Calculated properties

DFT (r2SCAN) gives an interstitial H defect in the near-interface region of model 2 of the SiO2/Si(001) stack (7.0 Å into the Si from interface 2, bonded to 2 Si at charge +1, bonded to 1 Si at charge -1) (remark: one site in one model; a metastable level in HSE06; its depth differs with its charge; the same calculation in HSE06 missed its lab check) a defect level (0/-1) above EV of silicon of 0.54 eV.